GGA-PBEsol run on Pb2ZrTiO6 in Amm2, +3% biaxial strain in the (001) plane finished: energy relative to the unstrained cell = 19.63 meV/atom, mean in-plane stress, positive in tension = 7.697 GPa
PET-OMat-S (machine-learned potential) run on AlC3Nb4 MAX phase, -0.75% strain applied along the [1-100] axis finished: energy relative to the unstrained cell = 0.749 meV/atom, uniaxial stress, positive in tension = -2.433 GPa
GGA-PBE run on wurtzite AlN in P63mc, +1% equibiaxial strain in (0001), other strain components zero finished: energy relative to the unstrained cell = 3.221 meV/atom, mean in-plane stress, positive in tension = 4.670 GPa
LDA run on Cu2InGaSe4 in I-4, -1% biaxial strain in the (001) plane finished: energy relative to the unstrained cell = 1.066 meV/atom, mean in-plane stress, positive in tension = -0.771 GPa
PET-OMAD-S (machine-learned potential) run on TiWO5 in Pmn21, -0.5% biaxial strain in the (001) plane finished: energy relative to the unstrained cell = 0.546 meV/atom, mean in-plane stress, positive in tension = -1.350 GPa
PET-OMAD-S (machine-learned potential) run on Hf2NbMoN4 in P-6m2, +1% biaxial strain in the (0001) plane, other dimensions held finished: energy relative to the unstrained cell = 4.127 meV/atom, mean in-plane stress, positive in tension = 6.036 GPa
GFN1-xTB (tight binding) run on CoNi2Si6 in I4/mmm, +1% equibiaxial strain in (110), other strain components zero (remark: doubtful: it relaxed to a cell whose proportions differ from the given one's by over 8%) finished: energy relative to the unstrained cell = 1.959 meV/atom, mean in-plane stress, positive in tension = 2.039 GPa
CHGNet 0.3.0 (machine-learned potential) run on Au2Ba3 in R-3, +2% isotropic strain within the (0001) plane finished: energy relative to the unstrained cell = 2.532 meV/atom, mean in-plane stress, positive in tension = 0.497 GPa